Calculated properties

## Hg3Cd3S2Se4 (P3m1, no. 156)
GGA-PBEsol results
formation energy: -0.4 eV per atom

## InHgBa2 (Fm-3m, no. 225)
SCAN+rVV10 results
density of states within about 0.2 eV of the Fermi level: 0.773 states/eV per atom
mean Fermi velocity: 4.807 10⁵ m/s

## Ga2Ba3O6 (I4/mmm, no. 139)
DFT-LDA results
bulk modulus: 120 GPa

## Al4GeHfO10 (Amm2, no. 38)
r2SCAN+D3(BJ)-ATM results
volume: 10 Å³ per atom

## LaIrAs (I41md), +2% biaxial strain in the (100) plane, other dimensions held
PET-MAD-S 1.6 (machine-learned potential) results
remark: without LO-TO splitting
highest zone-center phonon: 212 cm⁻¹

## AlInWO6 (P312), +1% biaxial strain in the (10-10) plane
PET-OMat-S (machine-learned potential) results
energy relative to the unstrained cell: 2.448 meV/atom
mean in-plane stress, positive in tension: 3.589 GPa

## GaIn2Sc6S3 (C2/m, no. 12)
r²SCAN results
mean distance from In to its 6 nearest neighbours: 3.009 Å
mean distance from Ga to its 6 nearest neighbours: 2.967 Å

## B4Al2PSb5 (P3m1, no. 156)
OFR2 results
volume: 20 Å³ per atom